{"compound": "MnNi2Al3", "space_group": "P4/mmm", "system": "(110) surface, 4.0 Å film", "method": "HSE", "work function [eV]": 4.67}
{"compound": "AgZn7Ga4", "space_group": "P-3m1, No. 164", "system": "Li at the Ag position, on 1 of 4 sublattice sites", "method": "BEEF-vdW", "remark": "doubtful: it includes the strain energy of another functional's geometry", "substitution energy [eV]": -0.52}
{"compound": "Pt5Se6Te4", "space_group": "P-1, No. 2", "system": "As at the Se position (site 2 of 3), on 1 of 12 sublattice sites", "method": "PET-OMat-S (machine-learned potential)", "remark": "doubtful: it includes the strain energy of another functional's geometry", "substitution energy [eV]": 0.25}
{"compound": "WIr7", "space_group": "Fm-3m, No. 225", "system": "neutral vacancy on the Ir sublattice (next to 10 Ir and 2 W), 32-site supercell, μ_Ir at the Ir-rich limit", "method": "r²SCAN", "remark": "doubtful", "defect formation energy [eV]": 2.44}
{"compound": "NbNiTe5", "space_group": "P2_1/m, No. 11", "method": "rVV10", "density of states within about 0.4 eV of the Fermi level [states/eV per atom]": 0.393}
{"compound": "SrRhNiSb2", "space_group": "P4/nmm, No. 129", "method": "GGA-PBEsol", "volume [Å³/atom]": 20.6}
{"compound": "Sc3TiCo16Au4", "space_group": "P-43m, No. 215", "method": "GGA-PBEsol", "net moment [μB/atom]": 0.88}
{"compound": "TiAlNb2C4", "space_group": "C2/m", "method": "PET-OMat-S (machine-learned potential)", "volume [Å³/atom]": 10.7}
{"compound": "MoCu3Se4", "space_group": "P-43m, No. 215", "system": "neutral vacancy on the Se sublattice, 32-atom host supercell, chemical potentials taken from the elemental phases", "method": "r²SCAN", "defect formation energy [eV]": 2.98}
{"compound": "Sc2ZrS3", "space_group": "P63/mmc", "system": "neutral Sc interstitial, 36-atom cell, from the pure elements", "method": "optPBE-vdW", "remark": "doubtful: it includes the strain energy of another functional's geometry", "defect formation energy [eV]": 4.06}
{"compound": "Li2MgMnF6", "space_group": "R3", "system": "Pb substituting for Li (site 1 of 2), 1 in 8", "method": "WC", "remark": "doubtful: it includes the strain energy of another functional's geometry", "substitution energy [eV]": 5.40}
{"compound": "Au2AgIn2Sn", "space_group": "P-4m2, No. 115", "system": "Bi at the Sn position, on 1 of 4 sublattice sites", "method": "GGA-PBEsol", "substitution energy [eV]": 0.34}
{"compound": "LiZrCoGe", "space_group": "F-43m, No. 216", "system": "neutral vacancy on the Co sublattice, 32-atom host supercell", "method": "r2SCANh", "theoretical widest gap near the Fermi level [eV]": 0.734, "theoretical gap between filled and empty levels [eV]": 0.000, "net spin moment of the cell [μB]": 1, "largest spin moment on one atom [μB]": 0.270}
{"compound": "Mg4ZrTiO8", "space_group": "P-1, No. 2", "method": "TM", "hole mass (harmonic mean over directions) [m_e]": 0.942}
{"compound": "Nb2Ir2In", "space_group": "P4/mbm, No. 127", "system": "Ge at the In position, on 1 of 6 sublattice sites", "method": "r2SCAN+D3(BJ)", "density of states within about 0.4 eV of the Fermi level [states/eV per atom]": 0.481}
{"compound": "GaB4P4Sb", "space_group": "I-4", "system": "neutral Ga-on-Sb antisite, 40-atom cell, from the pure elements", "method": "DFT-LDA", "remark": "doubtful: it includes the strain energy of another functional's geometry", "defect formation energy [eV]": 1.72}
{"compound": "HfZrCN", "space_group": "P3m1, No. 156", "system": "Mo at the Hf position (next to 6 C), on 1 of 8 sublattice sites", "method": "PET-OMAD-S (machine-learned potential)", "substitution energy [eV]": 1.07}
{"compound": "Mg14YMn", "space_group": "P-6m2, No. 187", "method": "PBEsol+DMFT", "largest lasting moment of a d shell in the paramagnet [μB]": 3.699, "largest instantaneous moment of a d shell [μB]": 3.768}
{"compound": "Pt2Si3", "space_group": "P6_3/mmc, No. 194", "system": "Rh at the Si position (6-fold site), on 1 of 18 sublattice sites", "method": "HSEsol", "density of states within about 0.4 eV of the Fermi level [states/eV per atom]": 0.249}
{"compound": "Pb4CdS5", "space_group": "I4/m, No. 87", "method": "DFT-LDA", "mean electron mass [m_e]": 0.20}
{"compound": "KRhSe2", "space_group": "P-3m1, No. 164", "method": "HSE", "volume [Å³/atom]": 23.0}
{"compound": "PbBi2Se4", "space_group": "C2/m, No. 12", "method": "rev-vdW-DF2", "volume [Å³/atom]": 29.1}
{"compound": "CsSiTe3", "space_group": "Cc", "method": "HISS", "theoretical widest gap near the Fermi level [eV]": 2.172, "theoretical gap between filled and empty levels [eV]": 2.172}
{"compound": "ScFe5Ga7", "space_group": "Cm, No. 8", "system": "neutral antisite Sc on the Ga sublattice (next to 5 Fe, 5 Ga and 2 Sc), 26-atom host supercell, chemical potentials taken from the elemental phases", "method": "GGA-PBEsol", "defect formation energy [eV]": 0.28}